With r²SCAN+rVV10 shifted to the HSE06 gap, we obtain for monoclinic C$_{6}$H$_{12}$O$_{4}$·H$_{2}$O (space group C2) a refractive index at 589 nm (at 41° from a) of 1.56, a refractive index at 589 nm (along b) of 1.57 and a refractive index at 589 nm (at 28° from c) of 1.59. With r²SCAN shifted to the HSE06 gap, we obtain for orthorhombic ZnUO$_{4}$ (space group Cmmm) a refractive index at 589 nm (along a) of 2.31, a refractive index at 589 nm (along b) of 2.08 and a refractive index at 589 nm (along c) of 2.34. Calculations on aragonite-type EuCO$_{3}$ with r²SCAN shifted to the HSE06 gap yield a refractive index at 589 nm (along a) of 1.79, a refractive index at 589 nm (along b) of 1.90 and a refractive index at 589 nm (along c) of 1.91. With r²SCAN shifted to the HSE06 gap, we obtain for triclinic Na$_{2}$Mo$_{4}$O$_{13}$ (space group P$\bar{1}$) a refractive index at 589 nm (at 47° from b) of 2.17, a refractive index at 589 nm (at 45° from c) of 2.25 and a refractive index at 589 nm (at 44° from b) of 2.26.